Compound & Space group & Case & Method & Remark & Result \\
\hline
vanadium(III) oxyfluoride (VOF) & Pnma & - & r2SCAN & - & volume 9.8 Å³/atom \\
CrFeSi (chromium iron silicide) & F$\bar{4}$3m & (110) face, 5.6 Å film & r2SCAN & doubtful & net moment 0.39 μB/atom \\
neptunium nitride (NpN) & Fm$\bar{3}$m & (001) face, 4.8 Å film & LDA & - & surface energy 1.69 J/m2 \\
strontium orthosilicate (Sr$_2$SiO$_4$) & I4/mmm & - & HSE06 & - & volume 12.0 Å³/atom \\